Computed values

1. hexagonal gallium mononitride, indium dopant on a gallium site complexed with a beryllium dopant on a gallium site, charge 0, spin 1/2, about C1 symmetry, nucleus: N with 3 Ga at 1.94 Å, with the most spin: r2SCAN on HSE06 geometries ¹⁴N nuclear quadrupole coupling constant 3.92 MHz, Voronoi spin population of the atom 0.733 electrons
2. wurtzite aluminium nitride (P6_3mc), zinc dopant on an aluminum site complexed with a carbon dopant on a nitrogen site, charge -1, spin 1/2, about C3v symmetry, nucleus: N with 4 Al at 1.88 to 1.92 Å, 2.97 Å from the atom with the most spin, mean of 3 alike: r2SCAN on HSE06 geometries ¹⁴N nuclear quadrupole coupling constant 0.11 MHz, Voronoi spin population of the atom 0.036 electrons